Simulation summary

We ran RPBE//r2SCAN+rVV10 on the etch step *TaOF + *F → TaOF2(g) (the Ta is an adatom, and takes F from the terrace) on Ta(110) bearing 3.3 terrace F per nm² (surface area of 1.23 nm² per cell) (remark: not checked against measurements; its electronic state is in doubt; the open-shell product is less sure) and found that its energy change on desorption of the gaseous product is 2.56 eV. When the etch step F2(g) → F (on the site's neighbour Si) + F (on the site's own Si), with the surface's Si-Si parted (the first reaction of F2 near the Si-Si back bond of (*Si)(*SiH)SiF2; once the site has reacted with 1 HF) on hydrogen-terminated silicon (110) with one Si-H bond per top-layer atom (simulation cell of 1.25 nm²) is calculated with r2SCAN+rVV10 (remark: this method missed its lab check on barriers; another bond may react more easily; the saddle may be that of another motion), the E(TS) − E(adsorbed reactants) is 0.01 eV, the saddle-point energy relative to the separated-reactant asymptote is -0.11 eV, the reverse barrier is 7.51 eV and the overall activation barrier ΔE‡ (largest uphill difference between any state and a subsequent one) is 0.01 eV. We ran r2SCAN+rVV10 on rev-vdW-DF2 geometries on an ordered monolayer of the alcohol C18H38O (R-OH → RO* + ½ H2, R = octadecyl) on bare Rh(111) (remark: this kind of calculation missed its lab check) and found that its SAM packing density with the lowest energy per adsorbate (4.02 vs 4.6 vs 5.36) is 4.02 molecules/nm². We ran HSE06 on r2SCAN geometries on a Ga atom (bonded to 4 O; 2.87 Å from the defect) at an O vacancy holding two H (charge 0; as two H on metals; the missing O was bonded to 3 Ga; nearest metals Ga at 1.8 Å, Ga at 1.9 Å, Ga at 2.0 Å, Ga at 2.8 Å and Ga at 3.2 Å) in a-Ga2O3 (remark: such values missed their lab check; a learned potential made the glass) and found that its gallium-71 quadrupolar coupling C_Q is 13.7 MHz. We ran ωB97M-V/C-PCM//B3LYP-D4 on HF2⁻-driven scission of the Ge–O bond of Ge(GeH3)2(OH)–OGeH3, a cluster model of native germanium oxide, in aqueous solution (extra explicit waters: 3, etchant: 1 M, mechanism: associative) (remark: this method missed its lab check) and found that its maximum Gibbs energy rise from the reactants or any minimum to a later transition state at 25 °C is 52.9 kJ/mol and its lg(k/s⁻¹) per bond from Eyring theory at 25 °C and c(etchant) = 1 mol/L is 3.5. We ran DFT (PBEsol) on monoclinic (P21/c) ZrO2 with Zn on 3.12% of the cation sites and compensating vacancies on 1.56% of the O sites (clamped to the polar phase's (001) plane at +2% biaxial strain, in its own lowest orientation, one quasi-random Zr31ZnO63 cell) (remark: not checked against measurements) and found that its pseudocubic short-axis length is 5.147 Å, its intermediate edge length of the pseudocubic cell is 5.150 Å and its longest pseudocubic lattice parameter is 5.356 Å. We ran HSE06 hybrid DFT on Nb on Zr's site next to interstitial H in monoclinic ZrO2 (space group P21/c) (charge -1, spin 1/2, about C1 symmetry, nucleus: Zr with 7 O at 2.07 to 2.27 Å, 3.53 Å from the atom with the most spin) and found that its net unpaired spin inside the atomic Voronoi polyhedron is 0.004 electrons, its Ns↑ − Ns↓ in the atom's PAW sphere is 0.001 electrons and its d-projected spin magnetization within the atom's PAW sphere is 0.003 electrons. We ran HSE06 hybrid DFT on V_As near the Al2O3/GaAs(001) interface (Ga-terminated GaAs) (at 7.6 Å into GaAs off interface 1, the cation-terminated GaAs (001) upper face bordering Al2O3, with bonds to 4 Ga) (remark: one site in one model; one charge is only metastable; the defect moves or rebonds away from this site; not converged with the cell's size; this method missed its lab check; includes rebonding) and found that its vertical CTL from q = -1 to q = -2 with respect to the GaAs VBM is 1.72 eV, its E_rel (q: -1 → -2, after the vertical transition) is 0.46 eV, its vertical CTL from q = -2 to q = -1 with respect to the GaAs VBM is 0.51 eV, its E_rel (q: -2 → -1, after the vertical transition) is 0.75 eV and its offset ΔQ of the potential energy minima in the configuration coordinate diagram, -1/-2 is 15.9 amu^½ Å. When the breaking of the Ti-O bond in a cluster model of TiO2, Ti(OH)2F-OTi(OH)3, on reaction with HCl in the aqueous phase (3 further explicit waters, etchant at 1 mol/L, its parts already together, a second alternative to the lowest path found, a path on which the metal first binds the new group) is calculated with PBE0-D3(BJ)/SMD//B3LYP-D4 (remark: this method missed its lab check; the metal has fewer neighbors than in many solids, so may react far more easily than its film; the metal may hold too few waters; ωB97M-V's barriers on metals are below measured ones; forms with a further bridge, which can be much lower, were left out), the maximum Gibbs energy rise from the reactants or any minimum to a later transition state at 25 °C is 37.1 kJ/mol. We ran DFT (PBEsol) on the band of the scissor of NH2 bonded to Si (one mode per cell) at the reacting site after the step N-HfCl3* + N2H4 → N-HfCl2(NHNH2)* + HCl (earlier: HfCl4 binds at N-H and loses Cl as HCl) on β-Si3N4(0001) with 6.0 NH2 and 6.0 NH per nm² (1.5 nm² cell) (remark: not checked against measurements; the product may have lower forms; rough, from few k-points) and found that its IIR per cell (in-plane, x + y) is 150 km/mol. We ran binary-encounter-Bethe (BEB) theory on Hartree-Fock orbitals with an ωB97M-V threshold on gaseous Ni(CO)2(SMe2) (name: dicarbonyl(dimethyl sulfide)nickel) (remark: not checked against measurements; its ionization threshold is unsure) and found that its rate coefficient for ionization by electron impact (Maxwell–Boltzmann distribution, k_BT_e = 2 eV) is 4.9e-16 m³/s. We ran r2SCAN with a full core hole on an O atom (neighbours Ga at 1.86 Å (which has 4 O), In at 2.16 Å (6 O), In at 2.16 Å (6 O)) in amorphous In-Ga oxide (In:Ga = 2:1) (defect-free, quenched sample 1, rearranged to a lower form, 1 eV broadening, energy scale calibrated to ZnO's measured peak) (remark: not checked against measurements; a learned potential made the glass) and found that its O K-edge XANES peak height (absolute cross section, peak 1 of 5) is 1.10 Mb, its O K-edge XAS peak cross-section (peak 2 of 5) is 0.82 Mb, its O K-edge absorption cross section at the 3rd of 5 peaks is 0.48 Mb, its σ_abs at the 4th of 5 O K-edge maxima is 0.53 Mb and its σ_abs at the 5th of 5 O K-edge maxima is 0.51 Mb. We ran r2SCAN with a full core hole on an O atom (neighbours Ga at 1.89 Å (which has 4 O), Ga at 1.90 Å (4 O), Ga at 1.99 Å (4 O), Zn at 2.48 Å (4 O); 2.62 Å from the defect) at an O vacancy (charge +2; the missing O was bonded to 1 Ga and 3 Zn; nearest metals Ga at 2.2 Å, Zn at 2.7 Å, Zn at 2.8 Å, Zn at 2.8 Å and Zn at 3.1 Å) in amorphous Ga-Zn oxide (Ga:Zn = 1:1) (1 eV broadening, energy scale calibrated to ZnO's measured peak) (remark: not checked against measurements; a learned potential made the glass; includes a lasting rearrangement of the glass) and found that its cross-section at the top of the only O K-edge NEXAFS peak is 1.71 Mb. When an α-In2Se3-type In2S3 monolayer (in a form with sixfold metals and the middle anion off-centre, on its own relaxed lattice) is calculated with DFT (PBEsol) (remark: not checked against measurements), the total energy referenced to the polar state is -54.98 meV per 5-atom cell. When a bilayer of HfSSe (S-Hf-Se from the bottom) sliding from AbC AbC to AbC BcA stacking (stacking sequence read from the bottom up, capital letters denote anions) is calculated with optB86b-vdW (remark: not checked against measurements), the unit-cell parameter frozen at the single-layer value is 3.669 Å, the change in electrostatic potential difference across the slab (vacuum above minus vacuum below) is -46.2 mV and the switchable 2D sheet polarization (half the size of the change in dipole per area normal to the plane) is 0.204 pC/m. When Ir_Ga in ordered Ga0.25Al0.75P (space group No. 215) (ordered alloy) is calculated with DD-RSH-CAM, the shortest Ir–P bond length, q = -1 is 2.33 Å and the iridium displacement from the lattice site in the -1 charge state is 0.00 Å. When the N_O–N_O pair in MgO (space group No. 225) (charge +3, spin 1/2, about C2v symmetry, nucleus: N with 1 N at 1.19 Å and 6 Mg at 2.17 to 2.54 Å, part of the defect and with the most spin) is calculated with DD-PBE0 on HSE06 geometries, the a_iso(¹⁴N) is 10.7 MHz, the axial part b of the ¹⁴N hyperfine interaction (A∥ = a_iso + 2b) is 27.1 MHz, the ¹⁴N nuclear quadrupole coupling constant is 3.84 MHz and the net unpaired spin inside the atomic Voronoi polyhedron is 0.462 electrons. We ran DFT (PBEsol) on diffusion of the pair of substitutional S and a vacancy on Si sites along the Σ11 (113)[1-10] symmetric tilt grain boundary in fluorite NiSi2 (remark: not checked against measurements) and found that its ΔEm ([1-10]) is 1.64 eV, its ΔEm ([33-2]) is 2.51 eV, its lowest-direction migration energy relative to bulk is 0.24 eV and its migration barrier in the easiest direction minus the bulk's, plus the segregation energy is -0.98 eV. We ran RPBE//rev-vdW-DF2 on CH2CH2OH adsorbed on Ru(0001) precovered with 2.9 CH2CHCH2 per nm² (1.02 nm² cell) (remark: the same calculation in rev-vdW-DF2 missed its lab check on clean surfaces) and found that its reaction energy to form it from the gases CH4, H2O and H2 is 3.06 eV and its change in adsorbate binding energy from the clean surface (positive = weakened, negative = strengthened) is 0.55 eV. We ran HSE06 on r2SCAN geometries on an O atom (neighbours Ga at 1.80 Å (which has 5 O), In at 2.13 Å (5 O), In at 2.25 Å (4 O); 3.41 Å from the defect) at an O vacancy with one H 3.9 Å away (charge -1; as H on metal; the missing O was bonded to 2 Ga and 1 Zn; the metals nearest to the vacant site are Ga at 1.3 Å, Ga at 2.1 Å, In at 2.1 Å, Ga at 3.3 Å and Ga at 3.4 Å) in amorphous In-Ga-Zn-O (In:Ga:Zn = 1:2:1) (remark: such values missed their lab check; a learned potential made the glass; metals trap two of the electrons, and in HSE06 such forms are almost never as stable as charge +1) and found that its ¹⁷O C_Q is 3.80 MHz and its quadrupolar asymmetry is 0.65. When Si diffusion by exchange with a vacancy in TiTaN2 (space group No. 141) (ordered alloy, substitutional on the N site, paired with a N vacancy) is calculated with RPBE on r2SCAN geometries (remark: the same calculation in r2SCAN missed its lab check; diffusion in real samples may be far faster), the activation energy of diffusion with equilibrium vacancies, referenced to N2 is 3.48 eV. When the gas-phase abstraction ScCp2Cl + CH3 → ScCp2 + CH3Cl is calculated with r2SCAN-D4//ωB97X-D3(BJ) (remark: the same calculation in ωB97M-V missed its lab check on transition metals' reaction enthalpies), the enthalpy change from reactants to products at 298 K is 153.2 kJ/mol. We ran r2SCAN meta-GGA on a Zn atom (bonded to 5 O; 4.00 Å from the defect) at interstitial H (charge -1; as H on metal; nearest metals Zn at 1.6 Å, Zn at 1.7 Å, Ga at 2.5 Å, Zn at 2.9 Å and Zn at 2.9 Å) in amorphous Ga-Zn-O with Ga:Zn = 1:2 (remark: not checked against measurements; a learned potential made the glass; usually not the lowest form at this charge; includes a lasting rearrangement of the glass; without the cell's charged background, about 0.2 eV higher per unit of positive charge; with the core hole its sign may differ) and found that its initial-state Zn 1s core-level binding energy shift relative to the Zn average in the defect-free film is 0.04 eV and its initial-state chemical shift of the Zn 1s XPS binding energy from the same atom's defect-free value is 0.00 eV. When the O_N–Fe_Ga pair in wurtzite GaN (space group No. 186) (charge 0, spin 2, about Cs symmetry, nucleus: N with 3 Ga at 1.90 to 1.92 Å and 1 Fe at 2.07 Å, 2.07 Å from the atom with the most spin) is calculated with r2SCAN on HSE06 geometries, the ¹⁴N nuclear quadrupole coupling constant is -1.03 MHz and the net unpaired spin inside the atomic Voronoi polyhedron is 0.062 electrons. When Na_B in cubic BAs (space group No. 216) (q = -2, off-site relaxation to a geometry resembling Na_i + neighboring vacancy) is calculated with r2SCAN meta-GGA, the length of each of the 3 shortest Na–As contacts, counting neighbors of Na and of its unrelaxed position is 2.38 Å, the k_stretch(Na–As) for the 3 nearest As neighbouring Na or its starting site is 8.5 eV/Å², the length of each of the 3 shortest Na–B contacts, counting neighbors of Na and of its unrelaxed position is 2.39 Å, the k_stretch(Na–B) for the 3 nearest B neighbouring Na or its starting site is 3.0 eV/Å², the Na–As distance (4th to 6th nearest As among the neighbors of Na and of its initial site) is 2.73 Å and the k_stretch(Na–As) for the 4th–6th closest As to Na among those adjacent to it or to its initial site is 2.3 eV/Å². We ran HSE06 on r2SCAN geometries on an O atom (bonded to 1 In, 1 Ga and 2 Zn; 3.12 Å from the defect) at interstitial H (charge -1; as a hydroxyl; nearest metals Zn at 2.4 Å, Ga at 2.4 Å, In at 2.6 Å, In at 2.8 Å and Zn at 3.0 Å) in amorphous In-Ga-Zn-O (In:Ga:Zn = 2:1:3) (remark: such values missed their lab check; a learned potential made the glass; metals trap two of the electrons, and in HSE06 such forms are almost never as stable as charge +1) and found that its ¹⁷O C_Q is 3.70 MHz. We ran ωB97X-D3(BJ) on the first-order saddle point for WOF4 + HN(CH3)2 -> WO(N(CH3)2)F3 + HF in the gas phase (protolysis step) (singlet PES) and found that its d(H–F) of the forming bond is 0.96 Å and its BO_Mayer(H–F) of the forming bond is 0.86. When As on Ga's site near the interface of Al2O3 on cation-terminated In0.5Ga0.5As(001) (6.5 Å into the In0.5Ga0.5As from interface 1, the upper cation-terminated (001) face of In0.5Ga0.5As against Al2O3, at a site bonded to 4 As) is calculated with HSE06 hybrid DFT (remark: one site in one model; shallow levels aren't counted), the stable defect charge at EF − EV = 0, with EV that of In0.5Ga0.5As is 1 e and the most stable defect charge when the Fermi energy is at the bottom of the In0.5Ga0.5As conduction band is 0.00 e. We ran r2SCAN + a Boltzmann size-effect model on Ca2Pt2Cd (space group No. 71) (J ∥ [1-10] on (111), single crystal, Fuchs-Sondheimer-type diffuse surfaces with p = 0) (remark: not checked against measurements; its bulk resistivity comes from a calculation that missed its lab check) and found that its film resistivity ρ at t = 5 nm, T = 295 K is 25.9 μΩ·cm, its film resistivity ρ at t = 10 nm, T = 295 K is 18.0 μΩ·cm and its film resistivity ρ at t = 20 nm, T = 295 K is 13.8 μΩ·cm. We ran ωB97M-V//ωB97X-D3(BJ) on the gas-phase insertion ScCl3 + GeH2 → Sc(GeH2Cl)Cl2 (remark: this method missed its lab check on transition metals' reaction enthalpies; the bond is only partly broken in the product) and found that its enthalpy change from reactants to products at 298 K is -132.7 kJ/mol, its reaction Gibbs energy ΔrG at 100 °C and 1 bar is -76.8 kJ/mol, its reaction Gibbs energy ΔrG at 200 °C and 1 bar is -61.4 kJ/mol, its reaction Gibbs energy ΔrG at 300 °C and 1 bar is -46.2 kJ/mol and its reaction Gibbs energy ΔrG at 400 °C and 1 bar is -31.1 kJ/mol. When a single Fe adatom on W(100) is calculated with transition-state theory on PBEsol with r2SCAN+rVV10's prefactor (remark: the same calculation in r2SCAN+rVV10 missed its lab check on barriers), the jump rate per path along the easiest diffusion direction at 25 °C is 1.1e-09 s⁻¹, the jump rate per path along the easiest diffusion direction at 100 °C is 2.5e-05 s⁻¹, the jump rate per path along the easiest diffusion direction at 250 °C is 2.3 s⁻¹ and the jump rate per path along the easiest diffusion direction at 400 °C is 1300 s⁻¹. When an ordered monolayer of the alkyne C14H26 (R-C≡CH → RCC* + ½ H2, R = dodecyl) on bare Pt(111) substrate is calculated with optB88-vdW on rev-vdW-DF2 geometries (remark: not checked against measurements; a small difference, which magnifies errors), the ΔE per added molecule (3.75 → 4.28 molecules/nm², ΔE < 0 favorable) is -1.7 eV and the ΔE per added molecule (4.28 → 5.00 molecules/nm², ΔE < 0 favorable) is -2.7 eV.